Cu3B6O12·H2O in Fdd2 / r2SCAN+U / atomic volume: 7.9 A^3/atom
CaFeTi2O6 in P4_2/nmc / r2SCAN+U / depth of the opposite-spin VBM below the overall VBM: 0.40 eV / energy separation between the spin-up and spin-down conduction band minima: 0.07 eV
NaCd2CrF8 in Cmmm / HSE06 / calculated direct gap E_g^dir: 5.19 eV
SmPS4 in I4_1/acd / r²SCAN (remark: 4f levels left out) / convex hull distance ΔE_hull: 0.0 meV/atom / ρ_calc: 3.62 g/cm³